Calculated properties

Calculations on the FeNi(001) surface [P4/mmm] (L10 ordered phase, 17.7-Å-thick slab, 1×1 in-plane cell, relaxed, cleavage between layers 1.77 Å apart, Fe termination (other face Ni), Ni atom 1.74 Å under the outermost atom) with PBEsol yield an outward displacement from the ideal bulk position of 0.01 angstrom, a lateral displacement relative to the bulk-terminated position of 0.00 angstrom, a Bader effective charge Q of -0.24 e, a shortest Ni-Fe interatomic distance of 2.465 angstrom and a site-resolved magnetic moment of 0.69 μ_B.
Calculations on the germanium oxide(100) surface [P4₂/mnm] (structure type: rutile, slab thickness: 17.7 Å, surface cell: 1×1 (relaxed), atomic plane spacing at cut: 0.50 Å, termination: O (both sides), atom: O, depth below outermost atom: 1.75 Å) with r²SCAN yield an outward displacement from the ideal bulk position of 0.08 angstrom, a lateral displacement relative to the bulk-terminated position of 0.14 angstrom, a Bader effective charge Q of -1.27 e and a shortest O-Ge interatomic distance of 1.87 angstrom.
Calculations on the step along [011] on the (100) surface of Ni [Fm-3m] (unreconstructed, one layer high, from the vicinal (7 -1 1) surface with terraces 8.6 Å wide, for the Ni atom with 10 neighbours within 2.94 Å) with PBEsol yield a z − z_bulk (z along the outward normal of the vicinal surface) of 0.07 angstrom, an average bond length change relative to bulk of -0.1 %, a centre of gravity of the occupied d states referenced to the Fermi energy of -1.89 eV and a site-resolved magnetic moment of 0.67 μ_B.
Calculations on the titanium disilicide(100) surface [Cmcm] (C49 structure, axes a < c < b, 15.9 Å slab, relaxed in the 1×1 cell, a cut that shares one atomic plane's atoms between the two sides, with 1 Ti and 1 Si per cell outermost on one side and 1 Ti and 3 Si per cell on the other, on the side cut with 1 Ti and 3 Si per cell outermost, for the Ti atom 1.24 Å below the outermost atom) with r²SCAN (remark: r2SCAN probably overstates the clean faces' magnetism) yield an outward displacement from the ideal bulk position of -0.24 angstrom, a lateral displacement relative to the bulk-terminated position of 0.04 angstrom, a Bader effective charge Q of 1.20 e, a shortest Ti-Si interatomic distance of 2.491 angstrom and a site-resolved magnetic moment of 0.06 μ_B.
With PBEsol, we obtain for the close-packed steps (A and B in turn) on the (0001) surface of Co [P63/mmc] (unreconstructed, one layer high, from the vicinal (0 1 -1 10) surface with terraces 10.6 Å wide, mean of two alternating steps, mean over the Co atoms with 9 neighbours within 2.92 Å) a z − z_bulk (z along the outward normal of the vicinal surface) of -0.04 angstrom, an average bond length change relative to bulk of -0.9 %, a centre of gravity of the occupied d states referenced to the Fermi energy of -2.04 eV and a site-resolved magnetic moment of 1.69 μ_B.
With PBEsol, we obtain for the step running along the [1-12] direction on the (110) facet of metallic rhodium [Fm-3m] (Rh atom coordinated by 11 atoms within 3.20 Å, non-reconstructed (5 3 -1) vicinal with single-height steps separating terraces of width 4.4 Å) a z − z_bulk (z along the outward normal of the vicinal surface) of 0.00 angstrom, an average bond length change relative to bulk of -0.5 % and a centre of gravity of the occupied d states referenced to the Fermi energy of -2.97 eV.
Calculations on an open step edge running parallel to [11-2] on Ti-terminated (111) terraces of titanium mononitride [Fm-3m] ((243) vicinal, unreconstructed one-layer step, 8.9 Å wide terraces, PBEsol lowest-energy edge termination at midpoint chemical potentials, least-coordinated Ti having 3 neighbours, Δn(N) = +1 per period vs. bulk and terraces, N site with 5 neighbours within 2.53 Å) with PBEsol yield a z − z_bulk (z along the outward normal of the vicinal surface) of 0.06 angstrom and an average bond length change relative to bulk of -2.1 %.
With r²SCAN, we obtain for the boron monoarsenide(110) surface [F-43m] (B site 0.54 Å under the highest surface atom, optimized 1×1 slab, 18.6 Å thick, cut between layers with spacing d = 1.69 Å, B + As termination at both top and bottom) an outward displacement from the ideal bulk position of -0.37 angstrom, a lateral displacement relative to the bulk-terminated position of 0.29 angstrom, a Bader effective charge Q of 0.15 e and a shortest B-As interatomic distance of 2 angstrom.
With r²SCAN, we obtain for the elemental silicon(10-10) surface [P6₃/mmc] (hexagonal-diamond structure, 19.9 Å slab, relaxed in the 1×1 cell, cut between atomic planes 2.21 Å apart, for the Si atom 1.13 Å below the outermost atom) an outward displacement from the ideal bulk position of 0.04 angstrom, a lateral displacement relative to the bulk-terminated position of 0.05 angstrom, a Bader effective charge Q of 0.19 e and a nearest-neighbor Si-Si distance of 2.334 angstrom.
With r²SCAN, we obtain for the (001) surface of SiO2 [P42/mnm] (rutile-type structure, 16.0 Å slab, relaxed in the 1×1 cell, cut between atomic planes 1.33 Å apart, with Si and O outermost on both sides, for the O atom 1.49 Å below the outermost atom) (remark: may depend on the slab's thickness) an outward displacement from the ideal bulk position of -0.03 angstrom, a lateral displacement relative to the bulk-terminated position of 0.06 angstrom, a Bader effective charge Q of -1.66 e and a shortest O-Si interatomic distance of 1.66 angstrom.
With r²SCAN, we obtain for the (111) surface of LiF [Fm-3m] (16.1 Å slab, relaxed in the 1×1 cell, cut between atomic planes 1.15 Å apart, with Li outermost on one side and F on the other, on the side cut with Li outermost, for the Li atom 2.35 Å below the outermost atom) (remark: a lower structure may be missing; may depend on the slab's thickness) an outward displacement from the ideal bulk position of -0.13 angstrom, a lateral displacement relative to the bulk-terminated position of 0.00 angstrom, a Bader effective charge Q of 0.91 e, a shortest Li-F interatomic distance of 1.905 angstrom and a site-resolved magnetic moment of 0.00 μ_B.
Calculations on the dititanium nitride(100) surface [P4₂/mnm] (anti-rutile-type structure, 19.7 Å slab, relaxed in the 1×1 cell, cut between atomic planes 0.46 Å apart, with Ti outermost on both sides, for the outermost Ti atom) with r²SCAN (remark: r2SCAN probably overstates the clean faces' magnetism) yield an outward displacement from the ideal bulk position of -0.20 angstrom, a lateral displacement relative to the bulk-terminated position of 0.12 angstrom, a Bader effective charge Q of 0.76 e, a shortest Ti-N interatomic distance of 1.988 angstrom and a site-resolved magnetic moment of 0.66 μ_B.
With r²SCAN, we obtain for the platinum cobaltate(0001) surface [R-3m] (delafossite structure, 17.8 Å slab, relaxed in the 1×1 cell, cut between atomic planes 2.00 Å apart, with O outermost on one side and Pt on the other, on the side cut with O outermost, for the outermost O atom) (remark: r2SCAN probably overstates the clean faces' magnetism) an outward displacement from the ideal bulk position of -0.05 angstrom, a lateral displacement relative to the bulk-terminated position of 0.01 angstrom, a Bader effective charge Q of -0.81 e, a shortest O-Co interatomic distance of 1.853 angstrom and a site-resolved magnetic moment of 0.12 μ_B.
Calculations on the aluminium nitride(11-22) surface [P6₃mc] (wurtzite structure, 18.4 Å slab, relaxed in the 1×1 cell, a corrugated cut whose sides interlock by 0.31 Å, with Al outermost on one side and N on the other, on the side cut with N outermost, for the outermost N atom) with r²SCAN (remark: may depend on the slab's thickness) yield an outward displacement from the ideal bulk position of -0.33 angstrom, a lateral displacement relative to the bulk-terminated position of 0.90 angstrom, a Bader effective charge Q of -1.88 e, a shortest N-Al interatomic distance of 1.811 angstrom and a site-resolved magnetic moment of 0.44 μ_B.
With r²SCAN, we obtain for the nickel monoaluminide(210) surface [Pm-3m] (15.4 Å slab cleaved between layers 0.64 Å apart to expose Ni and Al on opposite faces, positions optimized in the 1×1 cell, aluminum lying 1.74 Å below the highest atom of the nickel face) (remark: r2SCAN probably overstates the clean faces' magnetism) an outward displacement from the ideal bulk position of 0.01 angstrom, a lateral displacement relative to the bulk-terminated position of 0.05 angstrom, a Bader effective charge Q of 1.85 e and a shortest Al-Ni interatomic distance of 2.353 angstrom.
With r²SCAN, we obtain for the molybdenum monocarbide(11-20) surface [P-6m2] (WC structure type, 16.0 Å relaxed slab, surface cell 1×1, mixed Mo+C terminations, cleavage spacing 1.46 Å, top-layer Mo atom nearest the vacuum) an outward displacement from the ideal bulk position of -0.10 angstrom, a lateral displacement relative to the bulk-terminated position of 0.07 angstrom, a Bader effective charge Q of 1.06 e and a shortest Mo-C interatomic distance of 2.024 angstrom.
With PBEsol, we obtain for the open step edge parallel to [11-2] between (111) terraces of nickel disilicide (fluorite structure, unreconstructed, terrace ending in a whole Si-Ni-Si layer, one layer high, from the vicinal (597) surface with terraces 13.3 Å wide, lowest-energy edge termination in PBEsol at midway chemical potentials, whose least coordinated atom is Si with 5 neighbours, stoichiometric, mean over the Ni atoms with 7 neighbours within 2.80 Å) a z − z_bulk (z along the outward normal of the vicinal surface) of -0.01 angstrom, an average bond length change relative to bulk of -0.5 % and a centre of gravity of the occupied d states referenced to the Fermi energy of -3.21 eV.
With r²SCAN, we obtain for the Cu₃Sn(100) surface [Pmmn] (D0a structure, axes b < c < a, 16.4 Å slab, relaxed in the 1×1 cell, cut between atomic planes 1.35 Å apart, with Cu and Sn outermost on one side and Cu on the other, on the side cut with Cu outermost, for the Cu atom 1.11 Å below the outermost atom) an outward displacement from the ideal bulk position of -0.01 angstrom, a lateral displacement relative to the bulk-terminated position of 0.22 angstrom, a Bader effective charge Q of -0.08 e and a nearest-neighbor Cu-Cu distance of 2.409 angstrom.
Calculations on the barium tin oxide(110) surface [Pm-3m] (cubic perovskite structure, 17.5 Å slab, relaxed in the 1×1 cell, a cut that shares one atomic plane's atoms between the two sides, with O outermost on both sides, for the O atom 2.43 Å below the outermost atom) with r²SCAN (remark: may depend on the slab's thickness) yield an outward displacement from the ideal bulk position of 0.21 angstrom, a lateral displacement relative to the bulk-terminated position of 0.17 angstrom, a Bader effective charge Q of -1.35 e and a shortest O-Sn interatomic distance of 2.052 angstrom.
Calculations on the A step (close-packed, with a square microfacet) on the (111) surface of Pt [Fm-3m] (unreconstructed, one layer high, from the vicinal (223) surface with terraces 11.2 Å wide, for the Pt atom with 10 neighbours within 3.32 Å) with PBEsol yield a z − z_bulk (z along the outward normal of the vicinal surface) of 0.18 angstrom, an average bond length change relative to bulk of 0.9 % and a centre of gravity of the occupied d states referenced to the Fermi energy of -2.78 eV.
With r²SCAN, we obtain for the disilicon dinitride oxide(010) surface [Cmc2₁] (sinoite structure, axes c < b < a, 16.5 Å slab, relaxed in the 1×1 cell, cut between atomic planes 1.37 Å apart, with N outermost on both sides, for the outermost N atom) an outward displacement from the ideal bulk position of 0.02 angstrom, a lateral displacement relative to the bulk-terminated position of 0.03 angstrom, a Bader effective charge Q of -2.17 e and a shortest N-Si interatomic distance of 1.598 angstrom.
Calculations on the cadmium(II) selenide(111) surface [F-43m] (slab thickness 21.2 Å, surface cell 1×1, ions relaxed, plane spacing d = 2.65 Å at the cut, as-cut terminations Cd and Se, Cd side, Cd atom nearest the vacuum) with r²SCAN (remark: may depend on the slab's thickness) yield an outward displacement from the ideal bulk position of -0.16 angstrom, a lateral displacement relative to the bulk-terminated position of 0.00 angstrom, a Bader effective charge Q of 0.64 e and a shortest Cd-Se interatomic distance of 2.575 angstrom.
With r²SCAN+rVV10, we obtain for the (0001) surface of Bi2Te3 [R-3m] (tetradymite structure, 21.0 Å slab, relaxed in the 1×1 cell, cut between atomic planes 2.97 Å apart, with Te outermost on both sides, for the outermost Te atom) an outward displacement from the ideal bulk position of 0.00 angstrom, a lateral displacement relative to the bulk-terminated position of 0.00 angstrom, a Bader effective charge Q of -0.45 e and a shortest Te-Bi interatomic distance of 3.06 angstrom.
Calculations on the carborundum(10-14) surface [P6₃mc] (4H, slab thickness 16.5 Å, relaxed in a 1×1 in-plane cell, cleavage plane between layers spaced 0.16 Å, Si and C terminations on opposite faces, Si-terminated side, C atom at depth 0.48 Å below the outermost atom) with r²SCAN (remark: may depend on the slab's thickness) yield an outward displacement from the ideal bulk position of -0.06 angstrom, a lateral displacement relative to the bulk-terminated position of 0.00 angstrom, a Bader effective charge Q of -2.65 e, a shortest C-Si interatomic distance of 1.754 angstrom and a site-resolved magnetic moment of 0.00 μ_B.